DFT results

a-InGaZnO4 with OH coverage of 6.9 nm⁻², surface O atom (bonded to Ga, and to Mo of the adsorbate; 0.6 Å below the adsorbate-free surface's top heavy atom) beside the adsorbed product of the step O-MoF5* + H2O → O-MoF4(OH)* + HF (earlier: MoF6 binds at O-H and loses F as HF), θ = 0.86 nm⁻² by r2SCAN+rVV10 (remark: one small patch, and a learned potential made the glass; the surface is metastable, as it has a lower form; the product may have lower forms) → bond length O-Ga 1.91 Å, bond length O-Mo (to the adsorbate) 1.78 Å
OH-covered amorphous SiO2 (4.1 nm⁻²), etch step (*O)3Si(OH) + HF(g) + NH3(g) → (*O)3SiF + H2O(g) + NH3(g) (HF replacing OH, with NH3 as the proton's relay), initial Si site coordination: 4 O at 1.59/1.61/1.64/1.65 Å, A_cell = 1.45 nm² by HSE06-D3(BJ)//r2SCAN+rVV10 (remark: not checked against measurements; a proton is already shared or passed in the adsorbed state; one patch of a glass that a learned potential made; one site of one small amorphous model; the surface is metastable, as it has a lower form) → co-adsorption energy of both molecules before reaction (negative if bound) -1.75 eV
an adlayer of NH2 on Al-terminated D023-ZrAl3(110), 1.47 nm² cell by r2SCAN+rVV10//rev-vdW-DF2 (remark: not checked against measurements) → mean formation energy per adsorbate (0.7 per nm², against NH3(g) and H2(g)) -1.63 eV, mean formation energy per adsorbate (2.0 per nm², against NH3(g) and H2(g)) -1.60 eV, mean formation energy per adsorbate (4.1 per nm², against NH3(g) and H2(g)) -1.25 eV, mean formation energy per adsorbate (6.1 per nm², against NH3(g) and H2(g)) -1.06 eV
reaction Al(N(CH3)2)2(Cp)* → Al(N(CH3)2)(Cp)* + N(CH3)2* on Al/Cu-terminated η2-CuAl(001) (axes b < c < a) by RPBE//rev-vdW-DF2 (remark: this method puts whole depositions too far uphill; an adsorbate's ring lies on the surface, and has nearly left its metal) → reaction energy (each species adsorbed separately) -0.19 eV
a-Y2Si2O7, reaction Si-O + NH3 → Si-NH2 + H-O of one molecule with one Si-O bond, at one 1.65 Å bond picked for a low product, with the attacked Si bonded to 4 O, and the leaving O to 1 Si and 2 Y at angles of 92° and 122° to the bond, in the product by r2SCAN+rVV10 (remark: a learned potential made the glass; other bonds change too) → distance from the attacked Si to the leaving O 3.25 Å, distance from the attacked Si to the molecule's N 1.74 Å, distance from the molecule's N to the transferred H 3.21 Å, distance from the leaving O to the transferred H 0.97 Å
bixbyite yttrium(III) oxide, nitrogen-silicon pair (N_O–Si_Y), charge +2, C1 symmetry, local vibrational mode: the 2nd highest of 5 by r2SCAN (remark: its lab check passed, but had no case like this) → isotope shift of the harmonic wavenumber (³⁰Si in place of ²⁸Si at the defect's Si) -11.0 cm-1, isotope shift of the harmonic wavenumber (¹⁵N in place of ¹⁴N at the defect's N) -1.4 cm-1, isotope shift of the harmonic wavenumber (¹⁸O in place of ¹⁶O at an O 1.67 Å from the defect's Si) -15.0 cm-1
an N vacancy with added F near the interface of SiO2 on the polar faces of GaN, 5.9 Å into the GaN from interface 2, the N face, (000-1), of GaN against SiO2 by r2SCAN (remark: one site in one model; shallow levels aren't counted) → stable charge with the Fermi level at the VBM of GaN 2 e, stable charge with the Fermi level at the CBM of GaN 0.00 e
sapphire (aluminium oxide), tantalum at an interstitial site (Ta_i), charge -1, spin 1, about C1 symmetry, nucleus: Al with 6 O at 1.82 to 1.98 Å, 5.03 Å from the atom with the most spin by r2SCAN on HSE06 geometries (remark: this charge is never the stable one; the ground state is unsure; the isotropic part lacks core polarization) → isotropic ²⁷Al hyperfine coupling a 10.8 MHz, axial ²⁷Al hyperfine coupling b (A∥ = a + 2b) 0.68 MHz